Simulation summary

When orthorhombic W2CSi (space group Imm2, No. 44) is calculated with r²SCAN+rVV10+SOC, the density of electronic states g(E) within roughly 0.2 eV on either side of the Fermi level is 0.224 states/eV per atom and the mean magnitude of the group velocity on the Fermi surface is 4.671 10⁵ m/s.

We ran HISS on CuO (space group F-43m) (-2.4% uniaxial strain along [110]) (remark: doubtful: the cells may differ in a second way, such as a distortion that only some of them made, so their differences needn't come from the stated change) and found that its density of electronic states g(E) within roughly 0.2 eV on either side of the Fermi level is 0.369 states/eV per atom, its mean magnitude of the group velocity on the Fermi surface is 4.881 10⁵ m/s, its strain energy is -30.68 meV/atom and its stress along the uniaxial loading direction (positive for tension) is 13.44 GPa.